tetragonal La7Bi2SbN2 [I4/mmm], Si-for-Bi substitution, 1 in every 4 substituted
functional: r2SCAN
cell parameter a: 5.035 Å
c-axis length: 26.74 Å
mean distance between the dopant and its 9 nearest neighbours: 3.449 Å
relative variation of the volume per atom: -1.486 %

Ag2CdSnTe3Se [Cm]
functional: PBEsol
optical reflectance for 589 nm light: 28.66 %
optical constant n at 589 nm: 3.086
k (589 nm): 0.779
optical constant n at 193 nm: 1.377
k (193 nm): 2.085

monoclinic Sn2Ge5 [Cm], B-for-Ge substitution (site 3 of 10), 1 in every 30 substituted
functional: r2SCAN
density of electronic states g(E) within roughly 0.4 eV on either side of the Fermi level: 0.094 states/eV per atom

cubic MnFe11Ir4 [Pm-3m]
functional: OFR2
density of electronic states g(E) within roughly 0.4 eV on either side of the Fermi level: 0.803 states/eV per atom
near-EF spin polarization: 9.86 %
maximum local spin moment: 3.148 Bohr magnetons

tetragonal Ir4Ni [I4/m], (100) surface plane, slab thickness = 8.9 Å
functional: PET-OMat-S (machine-learned potential)
surface formation energy: 3.12 J/m^2

PdAgZn2 [P4/mmm], (110) surface, 4.0 Å film
functional: r2SCAN
WF: 4.49 eV

cubic Ag7In [Fm-3m]
functional: N12
density of electronic states g(E) within roughly 0.4 eV on either side of the Fermi level: 0.244 states/eV per atom

tetragonal CaYPd6 [P4/mmm], neutral Ca vacancy, 32-site supercell, all Δμ = 0 relative to the elemental phases
functional: r²SCAN+SOC
remark: doubtful: it includes the strain energy of another functional's geometry
energy of formation: 3.79 eV

Tl2ReCl6 [Fm-3m], Zn substituting for Tl, 1 in 8
functional: SCAN+rVV10
remark: not the ground state; doubtful: it includes the strain energy of another functional's geometry
ΔE_sub: 2.57 eV

rhombohedral Ba2AuO2Cl [R-3m], neutral Au vacancy, 42-site supercell, all Δμ = 0 relative to the elemental phases
functional: r²SCAN+D3(BJ)
energy of formation: 2.13 eV

TiMoC, (110) film, about 8 Å thick, with V for the outermost Ti
functional: HSE06
calculated E_gap: 0.00 eV

tetragonal Sc3CuAl2 [P4/mmm]
functional: r2SCAN
atomic volume: 18.6 Å³/atom

ScAgGe [P-62m], (10-10) surface, 13.8 Å film
functional: PBEsol
surface formation energy: 1.49 J/m^2

monoclinic RbNaCdO2 [C2/c]
functional: MACE-MPA-0 (machine-learned potential)
remark: without LO-TO splitting
highest optical phonon frequency at Γ: 434 cm⁻¹

tetragonal ZnSb2 [P43212], (100) surface plane, slab thickness = 8.9 Å
functional: r2SCAN
ionization potential: 5.08 eV

LaHI2, neutral H vacancy in a sheet, supercell of 64 atoms
functional: HSE06
conduction band minimum below the vacuum level: 3.28 eV

tetragonal Cu2Al5 [I4/mmm]
functional: HSEsol
density of electronic states g(E) within roughly 0.2 eV on either side of the Fermi level: 0.316 states/eV per atom

Ti4Ir3 [P-1], neutral Ir vacancy (site 3 of 3), 28-atom cell
functional: PBEsol
density of electronic states g(E) within roughly 0.4 eV on either side of the Fermi level: 0.819 states/eV per atom

trigonal Ag2Cu3Al2 [P3m1]
functional: optB88-vdW
remark: doubtful: the k-mesh, or the interpolation on it, may be too coarse
density of electronic states g(E) within roughly 0.4 eV on either side of the Fermi level: 0.250 states/eV per atom

tetragonal Sr2Mn3As2O2 [I4/mmm], (100) surface plane, slab thickness = 3.9 Å
functional: r2SCAN
remark: doubtful
surface formation energy: 0.99 J/m^2

tetragonal TaNb14Rh [P4/mmm], neutral Ta-on-Nb antisite defect (site 4 of 5), 32-site supercell, all Δμ = 0 relative to the elemental phases
functional: vdW-DF2
remark: doubtful: it includes the strain energy of another functional's geometry
energy of formation: 0.08 eV

trigonal InAl3P2Sb2 [P3m1], neutral In-on-P antisite defect (next to 3 Al and 1 In), 32-site supercell, all Δμ = 0 relative to the elemental phases
functional: PBEsol
remark: doubtful
energy of formation: 2.47 eV

tetragonal RuRh2Pt [I-4m2], (100) surface plane, slab thickness = 3.8 Å
functional: HSE03
calculated E_gap: 0.00 eV

monoclinic Hf6NbC4N3 [Cm], neutral C vacancy (site 3 of 4), supercell of 42 atoms
functional: r2SCAN
average outward displacement of the defect's nearest neighbors: 0.096 Å
maximum host-atom displacement: 0.100 Å